DFT results

We ran HSE06 hybrid DFT on V_Ta[0] in cubic LiBa4Ta3O12 (Im-3m, No. 229) (40-site supercell) and found that its calculated E_LUMO − E_HOMO is 0.184 eV, its net μ_spin per cell is 5 μ_B and its maximum atom-resolved spin moment is 0.827 μ_B.
We ran DFT (PBEsol) on rhombohedral Mn3Ge2 (R-3m, No. 166) and found that its cell volume per atom is 13.0 Å³/atom.
When Mg_Sn[0] in tetragonal Mg3Zn2Sn (P4/mmm, No. 123) (54-site supercell) is calculated with HSE06 hybrid DFT, the density of states within about 0.4 eV of the Fermi energy is 0.311 states/eV per atom.
When O_i[0] in monoclinic HfTi2O6 (Cm, No. 8) (36-site supercell) is calculated with DD-RSH-CAM, the calculated largest spacing between adjacent energy levels near the Fermi level is 5.051 eV and the calculated E_LUMO − E_HOMO is 5.051 eV.
We ran HSE06 hybrid DFT on the (001) face of monoclinic NaRuBi2O6 (P21/c, No. 14) (film 16.0 angstroms in thickness) (remark: not the ground state) and found that its E_vac − E_CBM is 3.67 eV.
When the (11-20) face of hexagonal LaYNi4Sn2 (P-6m2, No. 187) (film 8.7 angstroms in thickness) is calculated with vdW-DF (remark: doubtful: it includes the strain energy of another functional's geometry), the surface energy per unit area is 1.25 J/m2.
We ran MS1 on the (10-10) surface of ScRuIn (P-62m) (4.4 Å film) (remark: doubtful: it includes the strain energy of another functional's geometry) and found that its surface energy per unit area is 1.43 J/m2.
We ran PBEsol0 on O_i[0] in ferropseudobrookite (iron dititanate) (48-site supercell) (remark: doubtful) and found that its calculated largest spacing between adjacent energy levels near the Fermi level is 1.367 eV.
We ran DFT (PBEsol) on V_Au[0] (site 1 of 2) in tetragonal Ca8PdAu5 (I-4, No. 82) (supercell size: 28 atoms, reference: pure elements) and found that its E_form is 1.43 eV.
We ran HSE06 hybrid DFT on the (11-20) face of rhombohedral MoPd3 (R-3m, No. 166) (film 8.2 angstroms in thickness) and found that its work function φ is 4.54 eV.
We ran DFT (PBEsol) on Mn_Al[0] (next to 8 Cu and 4 Zn) in tetragonal MnCu4ZnAl2 (P4/mmm, No. 123) (supercell size: 32 atoms, reference: pure elements) and found that its E_form is 1.28 eV.
When tetragonal CsK2RhO2 (I4/mmm, No. 139) is calculated with r2SCAN meta-GGA, the lattice parameter along the a axis is 5.341 Å and the lattice parameter c is 9.901 Å.
We ran r2SCAN+SOC on N_C (site 2 of 7) in monoclinic TiHf5NbC7 (Cm, No. 8) (sublattice concentration 1/21) (remark: doubtful: it includes the strain energy of another functional's geometry) and found that its energy of substitution is -1.98 eV.
Experiment gives SiC (hexagonal, P63mc) a mean surface energy of 3 J/m². We ran WC on the (010) surface of SiC (Cm) (5.9 Å film) (remark: doubtful: it includes the strain energy of another functional's geometry) and found that its surface energy per unit area is 1.21 J/m2.
When Te_P in a sheet of RhPCl2 (sublattice concentration 1/9) is calculated with HSE06 hybrid DFT, the calculated largest spacing between adjacent energy levels near the Fermi level is 1.347 eV, the calculated E_LUMO − E_HOMO is 1.028 eV, the net μ_spin per cell is 1 μ_B and the maximum atom-resolved spin moment is 0.327 μ_B.
When the (11-20) surface of BaSrF2 (R-3m) (11.0 Å film) is calculated with HISS+SOC, the calculated energy band gap is 0.00 eV.
We ran r2SCAN meta-GGA on Br_Cu in rhombohedral perovskite LaCuO3 (sublattice concentration 1/8) (remark: doubtful) and found that its energy of substitution is 3.59 eV.
We ran r2SCAN meta-GGA on the (111) surface of Cu2P (Fm-3m) (12.5 Å film) and found that its density of states within about 0.2 eV of the Fermi energy is 0.429 states/eV per atom.
When In_Au (next to 6 Al and 4 Au) in orthorhombic Au3Al2 (Pnma, No. 62) (sublattice concentration 1/24) is calculated with HSE06 hybrid DFT, the density of states within about 0.4 eV of the Fermi energy is 0.178 states/eV per atom.
We ran HSE06 hybrid DFT on Sr6Pt2Au (P-31m) and found that its density of states within about 0.2 eV of the Fermi energy is 0.439 states/eV per atom.
We ran DFT (PBEsol) on F_i[0] in tetragonal Cs3NbO8 (I-42m, No. 121) (24-site supercell) and found that its net μ_spin per cell is 1 μ_B and its maximum atom-resolved spin moment is 0.199 μ_B.
When O_i[0] in trigonal InGaSeTe (P3m1, No. 156) (supercell size: 36 atoms, reference: pure elements) is calculated with SevenNet-0 (machine-learned potential) (remark: doubtful: it includes the strain energy of another functional's geometry), the E_form is -1.87 eV.
When Ba_K in orthorhombic KHgC2N2I (Cmcm, No. 63) (sublattice concentration 1/6) is calculated with HSE06 hybrid DFT, the calculated largest spacing between adjacent energy levels near the Fermi level is 3.156 eV and the calculated E_LUMO − E_HOMO is 0.000 eV.
When monoclinic Nb2RuTe4 (C2/m, No. 12) is calculated with SevenNet-l3i5 (machine-learned potential), the cell volume per atom is 23.5 Å³/atom.